Calculated properties

According to GGA-PBEsol, AlB2-type NbB2 (P6/mmm) has an elastic modulus C13 of 196.2 GPa, an elastic modulus C33 of 463.4 GPa, an elastic modulus C44 of 240.0 GPa, a Voigt-Reuss-Hill Poisson ratio ν_VRH of 0.208, a longitudinal sound velocity vl (polycrystalline) of 9.249 km s⁻¹ and a transverse wave speed cT in a polycrystalline solid of 5.618 km s⁻¹.